* orthorhombic zirconium orthogermanate (Cmmm, No. 65): DFT (PBE) (remark: doubtful: it includes the strain energy of another functional's geometry) E$_{f}$ -2.4 eV per atom
* beta-tritin tetranitride (P6$_{3}$/m, No. 176): DFT (PBEsol) E$_{f}$ 0.2 eV per atom
* tetragonal AlNaSi (P4/nmm, No. 129): RPBE+D3 (remark: doubtful: it includes the strain energy of another functional's geometry) E$_{f}$ -0.1 eV per atom
* SnPtSe4 (P2/m), sheet, 1 layer: PET-OMAD-S (machine-learned potential) (remark: doubtful: it includes the strain energy of another functional's geometry) E$_{f}$ -0.4 eV per atom
* fluorite-type nickel disilicide: DFT (PBE) (remark: doubtful: it includes the strain energy of another functional's geometry) E$_{f}$ -0.3 eV per atom; vs measured: formation enthalpy = -20.7 kcal/mol (CaF2 type)
* SnSi2GeO8 (C2): DFT (LDA) (remark: doubtful: it includes the strain energy of another functional's geometry) E$_{f}$ -2.3 eV per atom
* HfFeGe (P-62m): DFT (PBE) (remark: doubtful: it includes the strain energy of another functional's geometry) E$_{f}$ -0.5 eV per atom
* rhombohedral thallium arsenic selenide (R3m, No. 160): DFT (PBE) E$_{f}$ -0.3 eV per atom
* NbSiC2 (R3m): DFT (PBEsol) E$_{f}$ 0.1 eV per atom
* Sn3Si2Ge (I-4m2): optB86b-vdW (remark: doubtful: it includes the strain energy of another functional's geometry) E$_{f}$ 0.1 eV per atom
* AlGaIn2N6Sc2 (Cm): DFT (PBEsol) E$_{f}$ -0.8 eV per atom
* cubic AgMg (Pm$\bar{3}$m, No. 221): DFT (PBE) (remark: doubtful: it includes the strain energy of another functional's geometry) E$_{f}$ -0.2 eV per atom; vs measured: formation enthalpy = -37.6 kJ/mol (B2)
* rhombohedral ordered Cd$_{0.5}$Zn$_{0.5}$Te (R3m, No. 160): PW91 (remark: doubtful: it includes the strain energy of another functional's geometry) E$_{f}$ -0.4 eV per atom
* trigonal In$_{3}$AsSb$_{2}$ (P3m1, No. 156): PET-MAD-S 1.6 (machine-learned potential) E$_{f}$ -0.3 eV per atom
* monoclinic Bi$_{4}$AsTe$_{4}$Cl (C2/m, No. 12), atomically thin sheet, 1 layer: PET-OMat-S+D3(BJ) (machine-learned potential) E$_{f}$ -0.2 eV per atom
* monoclinic ordered In$_{0.75}$Ga$_{0.25}$Se$_{0.75}$S$_{0.25}$ (Cm, No. 8): r2SCAN+D3(BJ) E$_{f}$ -0.7 eV per atom
* tetragonal SnTiSrBaO$_{6}$ (I$\bar{4}$, No. 82): DFT (PBEsol) E$_{f}$ -2.8 eV per atom
* monoclinic ordered Sn$_{0.5}$Ge$_{0.5}$S$_{0.5}$Se$_{1.5}$ (Cm, No. 8): PET-OMAD-S+D3(BJ) (machine-learned potential) E$_{f}$ -0.3 eV per atom
* CdInAlS4 (R3m): r2SCAN+D3(BJ) (remark: doubtful: it includes the strain energy of another functional's geometry) E$_{f}$ -0.9 eV per atom
* trigonal SnGa$_{4}$Ba (P3m1, No. 156): DFT (LDA) (remark: doubtful: it includes the strain energy of another functional's geometry) E$_{f}$ -0.3 eV per atom
* orthorhombic Nb$_{2}$HfSr$_{3}$O$_{9}$ (Cmmm, No. 65): DFT (PBE) (remark: doubtful: it includes the strain energy of another functional's geometry) E$_{f}$ -3.0 eV per atom
* HfZrSe3Te (P21/m), sheet, 1 layer: optB88-vdW (remark: doubtful: it includes the strain energy of another functional's geometry) E$_{f}$ -1.2 eV per atom
* rhombohedral ordered LiTa$_{0.5}$Nb$_{0.5}$O$_{3}$ (R3, No. 146): RPBE (remark: doubtful: it includes the strain energy of another functional's geometry) E$_{f}$ -2.5 eV per atom
* monoclinic ordered In$_{0.5}$Ga$_{0.5}$Se$_{0.75}$Te$_{0.25}$ (Pm, No. 6), atomically thin sheet, 1 layer: PBEsol+D3(BJ) E$_{f}$ -0.3 eV per atom
* α-divanadium pentoxide (Pmmn, No. 59): PW91 (remark: doubtful: it includes the strain energy of another functional's geometry) E$_{f}$ -2.4 eV per atom; vs measured: formation enthalpy = -370.6 kcal/mol, or -2.296 eV/atom (298.15 K)
* orthorhombic ordered In$_{0.125}$Ga$_{0.125}$Al$_{0.75}$ (Immm, No. 71): DFT (PBEsol) E$_{f}$ 0.1 eV per atom
* orthorhombic ordered Cd$_{0.5}$Hg$_{0.25}$Zn$_{0.25}$S (Amm2, No. 38): SevenNet-l3i5 (machine-learned potential) E$_{f}$ -0.5 eV per atom
* trigonal Al$_{6}$P$_{5}$N (P31m, No. 157): PET-MAD-S 1.6 (machine-learned potential) E$_{f}$ -0.8 eV per atom
* alpha-germanium(II) selenide (Pnma, No. 62), atomically thin sheet, 1 layer: DFT (PBEsol) (remark: doubtful: it includes the strain energy of another functional's geometry) E$_{f}$ -0.2 eV per atom
* orthorhombic ordered PbZr$_{0.5}$Ti$_{0.5}$O$_{3}$ (Pmm2, No. 25): PW91 (remark: doubtful: it includes the strain energy of another functional's geometry) E$_{f}$ -2.4 eV per atom
* monoclinic PdNi$_{2}$Sb$_{4}$ (C2/m, No. 12): DFT (PBEsol) E$_{f}$ -0.2 eV per atom
* monoclinic SnWTeSe$_{3}$ (C2/m, No. 12): optB88-vdW E$_{f}$ -0.2 eV per atom